Calculated properties

hexagonal V3Ag2SbS6 (P-62m), neutral vacancy on the vanadium sublattice, 36-atom cell, from the pure elements
functional: DFT-HSE06
remark: doubtful: it includes the strain energy of another functional's geometry
formation energy: 5.25 eV

trigonal NbWMoS6 (P3m1), neutral Nb antisite on the Mo site, 36-atom cell, from the pure elements
functional: SOGGA
remark: doubtful: it includes the strain energy of another functional's geometry
formation energy: -0.62 eV